Relaxed structures from a DFT study of an O vacancy near the interface of orthorhombic Hf0.5Zr0.5O2(100) on amorphous Al2O3

They can include metastable forms and reference structures, such as a clean host or a free molecule. Learned potentials proposed many of the starting structures, and made any amorphous part.

A periodic cell (Al108Hf50O361Zr50), relaxed in HSE06:
569
Lattice="11.3553 11.343 0 -11.2586 11.343 0 0 0 24.4208" pbc="T T T"
O -7.689 8.171 0.124
O 3.621 8.175 0.115
O -3.758 8.659 0.098
O 7.545 8.664 0.1
O -6.826 10.777 0.101
O 4.479 10.78 0.087
O -5.053 12.941 0.099
O 6.251 12.94 0.097
O -4.147 15.306 0.063
O 7.159 15.305 0.059
O 1.386 3.391 0.174
O -2.676 6.1 0.172
O 1.433 14.729 0.167
O -6.556 15.836 0.231
O 4.749 15.832 0.228
O -2.626 17.44 0.172
O -1.23 10.067 0.39
O 10.076 10.069 0.397
O -0.171 6.453 0.515
O -9.503 10.99 0.526
O 1.8 10.986 0.522
O -2.288 13.526 0.488
O 9.013 13.525 0.484
O -0.121 17.797 0.518
Zr -4.9 11.116 0.948
Zr 6.406 11.112 0.94
Zr -2.44 4.249 1.15
Zr 4.146 6.384 1.054
Zr -9.35 12.98 1.139
Zr 1.956 12.974 1.132
Zr 4.195 17.723 1.054
Zr -0.206 8.307 1.225
Zr -2.39 15.589 1.152
Zr -0.158 19.649 1.234
Hf 1.077 5.063 1.421
Hf 1.126 16.403 1.417
Hf -3.752 7.211 1.504
Hf -8.064 9.733 1.466
Hf 3.243 9.733 1.454
Hf -5.721 14.388 1.467
Hf 5.584 14.386 1.465
Hf -3.704 18.551 1.502
Hf -1.392 11.958 1.551
Hf 9.912 11.96 1.554
O -7.484 13.173 1.808
O 3.822 13.173 1.803
O -3.156 10.958 1.962
O 8.149 10.96 1.957
O -0.662 4.05 2.078
O 1.533 8.611 2.071
O -0.612 15.395 2.08
O 1.579 19.96 2.08
O -5.385 6.192 2.237
O 5.925 6.187 2.236
O -1.859 7.927 2.42
O -1.813 19.27 2.421
O 0.41 1.148 2.495
O 2.795 5.65 2.525
O -6.226 10.224 2.47
O 5.08 10.222 2.457
O 0.46 12.492 2.49
O 2.84 16.995 2.523
O -3.956 14.762 2.568
O 7.348 14.763 2.566
O -7.458 8.011 2.741
O 3.851 8.008 2.732
O -5.208 12.568 2.71
O 6.096 12.568 2.707
O 1.62 3.408 2.792
O -2.946 5.673 2.797
O 1.668 14.753 2.792
O -2.895 17.015 2.799
O -0.761 10.301 2.876
O -0.716 21.646 2.883
O 0.377 6.42 3.094
O -4.212 8.553 3.099
O 7.094 8.553 3.093
O -8.664 10.956 3.12
O 2.643 10.957 3.11
O 0.424 17.767 3.095
O -1.867 13.125 3.207
O 9.438 13.128 3.207
O -6.381 15.301 3.216
O 4.923 15.304 3.213
Zr -2.519 9.661 3.705
Zr 8.783 9.659 3.705
Zr -6.917 11.985 3.728
Zr 4.387 11.986 3.72
Zr -0.166 2.898 3.78
Zr 2.107 7.436 3.785
Zr -0.116 14.24 3.78
Zr 2.155 18.779 3.789
Zr -4.724 5.138 3.861
Zr -4.672 16.477 3.863
Hf 3.07 4.091 4.117
Hf -1.427 6.377 4.074
Hf -5.983 8.659 4.089
Hf 5.323 8.655 4.081
Hf -10.51 10.902 4.107
Hf 0.799 10.904 4.1
Hf -3.702 13.193 4.08
Hf 7.602 13.195 4.076
Hf 3.116 15.438 4.115
Hf -1.377 17.718 4.077
O -3.575 11.125 4.634
O 7.731 11.126 4.626
O -8.072 13.374 4.634
O 3.236 13.377 4.629
O -1.297 4.349 4.667
O -5.859 6.626 4.708
O 5.454 6.624 4.706
O 0.954 8.871 4.652
O -1.242 15.69 4.671
O 1.002 20.211 4.66
O 0.149 1.292 5.13
O 2.413 5.836 5.125
O -2.091 8.111 5.088
O -6.616 10.4 5.122
O 4.693 10.398 5.106
O 0.199 12.635 5.125
O 2.46 17.18 5.126
O -2.041 19.453 5.086
O -4.32 14.887 5.188
O 6.984 14.889 5.185
O 1.315 3.556 5.41
O -3.213 5.841 5.38
O -7.751 8.134 5.39
O 3.56 8.13 5.377
O -0.922 10.377 5.449
O -5.447 12.648 5.378
O 5.858 12.649 5.373
O 1.365 14.9 5.416
O -3.158 17.181 5.383
O 10.389 10.376 5.458
O -0.177 6.587 5.805
O -4.679 8.873 5.8
O 6.631 8.869 5.794
O -9.214 11.102 5.838
O 2.098 11.106 5.824
O -2.411 13.385 5.826
O 8.893 13.386 5.824
O -6.91 15.653 5.841
O 4.395 15.658 5.839
O -0.128 17.928 5.813
Zr -2.567 4.096 6.409
Zr 4.229 6.373 6.407
Zr -0.3 8.639 6.404
Zr -4.799 10.909 6.392
Zr 6.508 10.907 6.383
Zr -9.312 13.138 6.408
Zr 1.997 13.137 6.405
Zr -2.514 15.434 6.416
Zr 4.269 17.718 6.408
Zr -0.254 19.979 6.408
Hf 0.963 5.157 6.721
Hf -3.548 7.433 6.715
Hf -8.054 9.707 6.749
Hf 3.256 9.705 6.734
Hf -1.281 11.967 6.728
Hf 10.022 11.969 6.729
Hf -5.766 14.225 6.75
Hf 5.533 14.228 6.742
Hf 1.001 16.495 6.734
Hf -3.502 18.771 6.712
O -0.734 4.007 7.3
O -5.237 6.283 7.26
O 6.078 6.278 7.256
O 1.53 8.606 7.3
O -2.997 10.842 7.32
O 8.31 10.837 7.306
O -7.481 13.068 7.303
O 3.824 13.081 7.3
O -0.685 15.344 7.312
O 1.571 19.955 7.318
O 0.452 1.122 7.742
O 2.731 5.678 7.71
O 0.502 12.468 7.731
O 2.769 17.028 7.712
O -1.789 7.97 7.762
O -6.262 10.218 7.801
O 5.045 10.218 7.778
O -3.997 14.767 7.766
O 7.302 14.769 7.762
O -1.742 19.306 7.761
O 1.599 3.405 8.049
O -2.867 5.689 7.987
O -7.418 7.97 8.009
O 3.893 7.971 7.994
O -0.666 10.217 8.041
O -5.118 12.507 8.042
O 6.183 12.507 8.033
O -2.815 17.028 7.992
O 1.652 14.749 8.064
O -0.625 21.558 8.058
O 0.378 6.317 8.442
O -4.143 8.534 8.457
O 7.172 8.538 8.46
O -8.62 10.811 8.517
O 2.689 10.826 8.488
O -1.852 13.128 8.485
O 9.444 13.133 8.478
O -6.36 15.33 8.488
O 4.945 15.345 8.485
O 0.417 17.657 8.466
Zr -0.21 2.888 9.037
Zr -4.692 5.179 9.011
Zr 2.124 7.397 9.006
Zr -6.869 11.932 9.048
Zr 4.433 11.926 9.043
Zr -4.633 16.508 9.024
Zr 2.165 18.733 9.01
Zr -2.461 9.726 9.086
Zr 8.839 9.715 9.078
Zr -0.15 14.214 9.057
Hf -1.423 6.41 9.348
Hf -10.486 10.815 9.314
Hf 0.829 10.824 9.3
Hf 3.096 4.012 9.363
Hf -5.927 8.592 9.411
Hf 5.38 8.581 9.402
Hf -3.651 13.203 9.426
Hf 7.634 13.213 9.401
Hf 3.147 15.356 9.375
Hf -1.401 17.749 9.361
O 5.36 6.54 9.803
O -5.942 6.555 9.834
O 0.943 8.82 9.922
O -8.084 13.306 9.921
O 3.259 13.322 9.941
O -1.248 4.389 9.98
O -3.589 11.184 9.985
O 7.738 11.178 9.965
O -1.161 15.733 10.008
O 0.975 20.146 9.953
O 2.426 5.739 10.237
O 2.485 17.087 10.246
O 0.16 1.208 10.307
O 0.261 12.546 10.302
O 7.058 14.953 10.347
O -2.003 8.134 10.419
O -4.242 14.935 10.358
O -1.966 19.481 10.426
O -3.251 5.913 10.541
O -6.579 10.349 10.524
O 4.758 10.344 10.479
O -3.199 17.23 10.549
O -0.988 10.444 10.638
O 1.294 3.489 10.712
O -7.798 8.081 10.677
O 3.539 8.075 10.652
O 10.358 10.428 10.676
O -5.527 12.697 10.722
O 5.797 12.698 10.71
O 1.374 14.826 10.728
O -4.531 8.919 11.007
O 6.73 8.864 11.06
O 8.929 13.421 11.135
O -0.185 6.625 11.178
O -9.245 10.933 11.219
O 2.13 10.934 11.184
O -2.353 13.378 11.159
O -6.942 15.551 11.213
O 4.404 15.604 11.229
O -0.168 17.981 11.22
Zr -9.385 12.924 11.512
Zr 1.937 12.903 11.535
Zr -2.689 4.207 11.647
Zr 4.101 6.274 11.615
Zr 4.138 17.643 11.642
Zr -0.234 20.061 11.641
Zr -0.231 8.766 11.654
Zr -4.797 10.878 11.707
Zr 6.525 10.874 11.713
Zr -2.629 15.52 11.654
Hf 0.814 5.078 11.888
Hf 0.846 16.402 11.885
Hf -3.434 7.447 11.963
Hf -3.45 18.748 12.046
Hf -7.932 9.563 12.133
Hf 3.426 9.563 12.112
Hf 10.054 12.053 12.072
Hf -1.242 11.968 12.181
Hf -5.931 14.093 12.233
Hf 5.394 14.098 12.205
O 5.908 6.586 12.321
O -5.417 6.867 12.342
O -0.854 4.138 12.63
O 8.465 10.764 12.636
O -0.79 15.463 12.646
O 2.373 5.941 12.739
O -2.861 10.701 12.714
O 2.37 17.326 12.727
O 1.529 8.538 12.787
O -7.856 13.292 12.752
O 3.484 13.335 12.755
O 1.475 19.947 12.84
O 0.383 1.633 12.917
O 0.45 12.992 12.934
O -4.153 14.736 12.966
O 7.144 14.793 12.957
O -2.983 5.744 13.095
O -1.629 8.106 13.128
O -0.171 10.359 13.11
O -2.863 17.04 13.117
O -6.123 9.818 13.192
O 5.2 9.973 13.161
O -5.152 12.266 13.217
O 6.268 12.324 13.2
O -1.721 19.506 13.22
O -0.35 21.699 13.32
O -7.513 7.74 13.428
O 3.897 7.739 13.411
O -3.926 8.291 13.82
O -1.886 2 13.856
Al -0.348 2.996 13.924
O 1.362 3.872 13.881
Al 5.748 7.609 13.918
Al -5.685 7.825 13.89
O 2.885 10.435 13.898
O -8.462 10.453 13.924
O -1.82 13.329 13.904
Al -0.28 14.336 13.944
O 1.425 15.241 13.901
Al 2.151 7.176 14.042
Al 9.222 9.846 14.016
Al -2.623 9.522 14.081
O -6.861 15.09 14.132
O 4.464 15.17 14.124
Al 2.148 18.526 14.074
Al 2.865 2.876 14.17
Al 1.224 9.907 14.189
Al 2.949 14.264 14.178
Al 7.949 14.068 14.33
Al 1.229 21.254 14.262
Al -3.326 14.092 14.365
O 0.317 6.375 14.456
O 0.342 17.758 14.495
Al -3.623 5.743 14.741
Al -1.12 7.362 14.732
Al -3.574 17.118 14.741
O 5.904 5.964 14.848
O -5.374 6.101 14.789
Al 6.558 11.618 14.792
Al -4.845 11.683 14.845
Al -1.119 18.718 14.789
Al 4.299 9.923 14.94
Al -7.097 9.963 15.02
Al 4.444 5.09 15.231
O 7.979 10.538 15.184
Al 4.526 16.533 15.2
O 2.761 5.797 15.346
O 1.603 8.415 15.285
O -3.512 10.561 15.273
O 2.808 17.172 15.347
O 1.691 19.775 15.332
O -3.21 4.136 15.397
Al 0.973 4.968 15.392
O 5.391 8.511 15.437
O -1.258 9.058 15.402
O -3.146 15.504 15.409
Al 1.019 16.333 15.403
O -6.035 8.536 15.495
O 7.11 13.108 15.485
O -4.238 13.161 15.496
O 2.411 13.448 15.536
O -1.078 20.389 15.488
O -0.498 3.873 15.569
O 0.803 10.964 15.635
O -8.936 13.479 15.565
O -0.437 15.23 15.583
O -2.384 6.608 15.722
O -10.494 10.986 15.698
O -6.23 11.331 15.811
O 5.179 11.262 15.778
O -2.34 17.945 15.781
O 3.317 9.894 16.47
Al 1.741 12.234 16.486
Al -9.576 12.274 16.541
Al -1.935 3.983 16.641
O -8.039 9.944 16.56
Al -0.264 9.956 16.587
Al -1.878 15.356 16.647
Al -0.15 21.307 16.692
Al 2.25 8.64 16.936
Al 8.292 10.28 16.922
O 4.504 16.235 16.948
O 4.423 4.851 16.986
Al 6.17 8.143 16.98
Al -5.171 8.152 16.995
Al -3.069 10.307 16.964
Al 2.318 19.971 16.989
O 1.166 5.224 17.221
Al -3.901 13.337 17.19
Al 7.405 13.307 17.177
O 1.233 16.573 17.23
O -2.201 2.323 17.275
O -3.434 8.632 17.325
O 7.895 8.629 17.335
O -2.149 13.682 17.251
O -4.645 6.46 17.422
O -1.461 10.907 17.444
Al 4.395 10.968 17.448
O -4.601 17.803 17.447
Al 2.915 5.648 17.506
O 9.868 10.894 17.485
Al -6.939 11.014 17.507
Al 2.986 16.987 17.503
Al -2.737 6.879 17.662
O 7.406 11.603 17.728
O 0.562 12.729 17.736
Al -2.685 18.22 17.705
O 0.496 1.391 17.786
O 3.096 7.368 17.774
O 0.752 9.165 17.805
O -3.916 11.647 17.77
O 2.866 11.926 17.822
O 6.523 14.563 17.846
O 3.178 18.702 17.8
O -5.938 9.418 17.939
O 5.366 9.386 17.92
O -8.44 12.001 17.872
O -4.782 14.576 17.887
Al -5.316 16.201 17.913
Al 6.009 16.193 17.896
O 0.844 20.498 17.887
O -2.301 5.077 17.976
O -2.245 16.419 18.005
Al -1.173 1.209 18.212
O -0.968 7.157 18.248
Al -1.106 12.563 18.158
O -0.902 18.487 18.29
Al 0.208 5.847 18.589
Al 0.279 17.176 18.612
O 5.145 11.644 18.955
O -6.172 11.656 19.002
Al -9.592 12.421 19.203
Al 1.726 12.396 19.154
O 3.104 5.338 19.323
Al 0.062 8.334 19.301
O 3.173 16.658 19.314
Al 6.963 11.424 19.442
Al 0.127 19.652 19.351
O 1.214 6.986 19.486
Al -4.353 11.44 19.48
O 1.288 18.306 19.517
Al -6.297 9.197 19.619
Al 5.006 9.191 19.602
O -3.312 6.797 19.721
O -5.386 16.275 19.681
O 5.93 16.266 19.663
O -3.263 18.147 19.727
O -1.118 2.088 19.785
O 1.678 2.83 19.779
O -0.457 4.718 19.77
Al 3.057 7.233 19.77
O 3.231 9.181 19.837
O -1.074 13.41 19.752
O 1.731 14.148 19.752
O -0.393 16.04 19.779
Al 3.126 18.562 19.785
O -6.3 7.46 19.88
O 4.994 7.461 19.883
O -8.069 9.181 19.857
Al -2.263 5.127 19.957
O -10.758 11.178 20.012
O 0.547 11.175 19.981
Al -2.201 16.462 19.965
O -1.457 8.893 20.14
O -2.52 11.479 20.096
O 8.809 11.49 20.058
O -1.4 20.234 20.16
O -3.181 3.685 20.316
Al 3.053 3.875 20.268
Al -4.983 6.441 20.344
Al 6.32 6.452 20.348
O 6.403 10.011 20.349
O 6.853 12.962 20.336
O -6.806 14.177 20.349
O 4.506 14.162 20.332
O -3.124 15.025 20.323
Al 3.1 15.195 20.256
Al 0.075 3.187 20.418
O -4.907 10.015 20.37
Al 4.527 12.402 20.414
O -4.461 12.972 20.371
Al 0.128 14.494 20.4
O -8.469 11.869 20.52
O 2.847 11.857 20.478
Al -6.79 12.42 20.453
Al -4.975 14.72 20.486
Al 6.328 14.712 20.482
Al -2.667 13.289 20.645
Al 8.638 13.296 20.643
Al 2.07 10.226 20.742
Al -1.053 10.587 20.666
Al 10.255 10.586 20.674
Al -9.234 10.225 20.761
O 0.841 8.928 20.973
O 0.899 20.261 20.995
Al -2.389 7.692 21.144
Al -2.34 19.033 21.153
O -1.98 5.985 21.567
O -1.923 17.328 21.567
O 3.04 7.166 21.817
O 3.105 18.495 21.821
O 2.549 15.621 21.941
O 2.508 4.29 21.955
O -3.556 8.706 22.034
O 7.75 8.713 22.034
O -6.249 11.64 21.982
O 5.061 11.637 21.956
O 0.203 2.755 22.13
O -4.877 6.246 22.083
Al -4.985 10.292 22.12
Al 6.328 10.289 22.102
O 0.249 14.079 22.117
O -4.821 17.599 22.086
O -5.019 14.87 22.296
O 6.286 14.858 22.292
Al 0.275 8.112 22.411
O -8.513 10.083 22.432
O 2.793 10.091 22.415
O -1.001 10.552 22.419
O 10.298 10.552 22.427
O -2.527 13.4 22.413
O 8.778 13.398 22.409
Al 0.321 19.452 22.43
O 0.47 6.352 22.451
O 0.522 17.695 22.457
O -6 8.884 22.572
O 5.305 8.888 22.563
Al 2.128 5.9 22.656
Al 2.179 17.232 22.651
Al -7.701 8.541 22.814
Al 3.602 8.549 22.806
Al 1.779 2.973 22.924
O -1.436 7.978 22.9
Al 1.822 14.308 22.916
O -1.392 19.318 22.909
Al -4.702 7.77 23.113
Al 6.602 7.779 23.115
Al -7.619 11.48 23.11
Al 3.697 11.483 23.09
Al -1.245 5.996 23.295
Al -1.194 17.335 23.299
Al -1.131 2.465 23.426
Al -2.46 9.57 23.411
Al 8.846 9.574 23.415
O -3.884 10.855 23.411
O 7.42 10.858 23.402
O -8.54 12.935 23.397
O 2.767 12.93 23.384
Al -3.964 13.843 23.406
Al -1.082 13.806 23.426
Al 7.346 13.838 23.409
Al -5.197 16.328 23.416
Al 6.106 16.322 23.412
O -1.274 4.22 23.785
O 0.812 8.931 23.84
Al 0.24 10.67 23.828
O -1.218 15.56 23.785
Al 0.286 22.016 23.837
O 0.857 20.278 23.853
O -0.179 1.091 24.243
O -0.129 12.432 24.241
O -5.384 6.679 24.336
O 5.924 6.685 24.338
O 2.424 5.828 24.384
O 2.474 17.162 24.379
